Formula	Case	Theory	Remark	Result
2H-MoS2:Sn (P63/mmc, [Sn] = 7.7×10²⁰ cm⁻³, 4.17% of Mo sites)	bulk layered crystal, periodic array of neutral dopants, at the undoped r2SCAN+rVV10 lattice, site symmetry mm2, no spin-orbit coupling	LAK on r²SCAN+rVV10 geometries	not checked against measurements; another form is close in energy, and other methods may prefer it	shift on doping of the fourth-lowest level into which the conduction band edge splits (majority spin) -0.001 eV; spectral weight of the fourth-lowest level into which the conduction band edge splits (majority spin) 15 %; shift on doping of the fifth-lowest level into which the conduction band edge splits (majority spin) 0.121 eV; spectral weight of the fifth-lowest level into which the conduction band edge splits (majority spin) 22 %
2H polytype of MoS2 (P63/mmc) with chlorine replacing 6.25% of the sulfur (2.3×10²¹ dopant atoms per cm³)	bulk layered crystal, periodic array of neutral dopants, at the undoped r2SCAN+rVV10 lattice, site symmetry 3m, no spin-orbit coupling	TASK on r²SCAN+rVV10 geometries	not checked against measurements; another form is close in energy, and other methods may prefer it; its carriers are neither clearly free nor bound; the conduction band edge is ill-defined	shift on doping of the fourth-lowest level into which the conduction band edge splits (majority spin) 0.031 eV; spectral weight of the fourth-lowest level into which the conduction band edge splits (majority spin) 13 %
2H-MoS2 (P63/mmc) with F on 6.25% of the S sites (2.3×10²¹ cm⁻³)	bulk layered crystal, periodic array of neutral dopants, at the undoped r2SCAN+rVV10 lattice, site symmetry m, no spin-orbit coupling	HSE06 on r²SCAN+rVV10 geometries	not checked against measurements; another form is close in energy, and other methods may prefer it	shift on doping of the fourth-lowest level into which the conduction band edge splits (majority spin) 0.216 eV; spectral weight of the fourth-lowest level into which the conduction band edge splits (majority spin) 28 %
4H polytype of SiC (P6₃mc) with thallium substituted for 6.25% of its silicon atoms (3.0×10²¹ dopants per cm³)	periodic array of neutral dopants, site beside 4 C (hexagonal), at the undoped r2SCAN lattice, site symmetry 3m, no spin-orbit coupling	TASK on r²SCAN geometries	not checked against measurements; another form is close in energy, and other methods may prefer it; its carriers are neither clearly free nor bound; the conduction band edge is ill-defined	shift on doping of the fourth-lowest level into which the conduction band edge splits (minority spin) 0.841 eV; spectral weight of the fourth-lowest level into which the conduction band edge splits (minority spin) 9 %